First-principles data

Task: estimate the hybrid DFT (HSE06) result for γ-PbCsI3 (ε_biax = -1% in the (001) plane) (remark: without LO-TO splitting).
Answer: highest optical phonon frequency at Γ 115 cm^-1

Task: estimate the PET-MAD-S 1.6 (machine-learned potential) result for rhombohedral AgNaBr6 (space group R-3, #148).
Answer: volume per atom 29.6 Å³ per atom

Task: estimate the rVV10 result for rhombohedral In3Te4 (space group R-3m, #166) (+1.5% axial strain in the [1-100] direction).
Answer: electronic density of states near the Fermi level (within about 0.2 eV) 0.287 states/eV per atom, elastic strain energy 1.006 meV/atom and σ (uniaxial, tension positive) 0.663 GPa

Task: estimate the SCAN result for trigonal Ti2Ta2CN3 (space group P3m1, #156).
Answer: total magnetic moment per atom 0.20 μ_B/atom

Q: What does DFT (r2SCAN) give for cubic VRbN2 (space group Fd-3m, #227)?
A: The volume per atom is 17.5 Å³ per atom.

Q: What does hybrid DFT (HSE06) give for trigonal SnSrF6 (space group P312, #149)?
A: The theoretical minimum direct band gap is 8.057 eV.

Task: estimate the AFQMC result for zinc-blende CdS.
Answer: bulk elastic modulus 63 GPa
When CdS (P63mc) is measured, the bulk modulus is 62 GPa.

Task: estimate the hybrid DFT (HSE06) result for NaGaO2 (space group R-3m) (on the lattice of CuGaO2).
Answer: theoretical VBM–CBM gap 3.28 eV